DFT results

Within B3LYP-D4/C-PCM with no outer waters, aqueous [Pt(C2O4)(H2O)2] (square planar, singlet, ligand bound by 2 carboxyl O; ligand, in any protonation state: oxalate) is found to have a harmonic wavenumber of the highest-frequency mode of 3770 1/cm. Within B3LYP-D4/C-PCM with no outer waters, aqueous [Fe(C7H3NO4)(H2O)3]⁺ (distorted octahedral, sextet, ligand bound by 2 carboxyl O and 1 ring N; ligand, in any protonation state: dipicolinate) is found to have a harmonic wavenumber of the highest-frequency mode of 3810 1/cm.